DFT results

Crystal, Space group, Case, Method, Remark, Result
HgIr2S4, Fd-3m, 193Ir Mössbauer spectrum, r2SCAN meta-GGA, -, chemical isomer shift of Ir relative to iridium metal -0.51 mm/s
C17H15BrO, C2, -, r2SCAN+rVV10, -, zz component of the O electric-field-gradient tensor in its principal axis system -16.4 ×10²¹ V/m²; ηQ(O) 0.37; O quadrupolar coupling constant CQ (absolute value) 10.1 MHz; highest ν_NQR(O) 2.97 MHz; zz component of the Br electric-field-gradient tensor in its principal axis system 72.8 ×10²¹ V/m²; ηQ(Br) 0.08
Ta5Si, Cmmm, -, r2SCAN meta-GGA, -, real part ε1 of the complex permittivity for 633 nm light -1.5; imaginary part of the dielectric constant at a wavelength of 633 nm 28
C4N5S3Cl3, P21/m, -, r2SCAN+rVV10 shifted to the HSE06 gap, -, long-wavelength limit of the optical refractive index n∞ 2.16; ε_inf 4.65; refractive index at 589 nm 2.43; birefringence Δn at long wavelengths 0.646; birefringence (λ = 589 nm) 1.132; direct absorption edge (α = 1 μm⁻¹) 2.41 eV
Sc2IrPt, P4/mmm, -, r2SCAN meta-GGA, -, enthalpy of formation -1.21 eV atom⁻¹
Sc2W2Si2C, C2/m, -, r2SCAN meta-GGA, -, DOS at EF with SOC 0.21 per eV per atom; spin-orbit-corrected cohesive energy E_coh 6.25 eV atom⁻¹
Ti4AgAu, P4/mmm, -, r2SCAN meta-GGA, -, maximum ρλ over the transport axes 18.5 ×10⁻¹⁶ Ω m²
LiScAs2O7, C2, -, r2SCAN meta-GGA, -, average partial charge on lithium by Bader partitioning 0.93 e; average partial charge on scandium by Bader partitioning 2.19 e; average partial charge on arsenic by Bader partitioning 2.89 e; average partial charge on oxygen by Bader partitioning -1.27 e
Cs3LiCe2Te6, C2/m, -, r2SCAN+rVV10, -, calculated minimum vertical band gap in the presence of SOC 0.69 eV
LiSr4Mo3O12, Im-3m, -, r2SCAN+U, -, dNN(Mo–O) 1.87 angstrom; dNN(Li–O) 2.11 angstrom; dNN(Sr–O) 2.82 angstrom
Li2GdTmF8, I-4, -, r2SCAN meta-GGA, 4f levels left out, energy above the hull (EAH) 3 meV per atom; ρ 5.73 g/cm^3; net magnetisation (Tm-4f moments not included) 7 μB per formula unit
YAg3Te3, R-3, -, r2SCAN+rVV10, -, hole effective mass in the ab plane 0.36 mₑ; hole eff. mass (c direction) 0.68 mₑ
Zr2Pt2GaBi, I-42d, -, r2SCAN meta-GGA, -, hole effective mass in the ab plane 1.1 mₑ; hole eff. mass (c direction) 1.2 mₑ
Ba3Fe2RuO9, P-3m1, -, r2SCAN+U, -, maximum ρλ over the transport axes 68.5 ×10⁻¹⁶ Ω m²; transport spin polarisation 100 %
Nb4PTe4, Pbam, -, r2SCAN+rVV10, -, DOS at EF with SOC 0.29 per eV per atom
YMgZn, P63/mmc, -, r2SCAN meta-GGA, -, Y-4d N(EF) per eV per Y atom 1.22; Zn-3d N(EF) per eV per Zn atom 0.012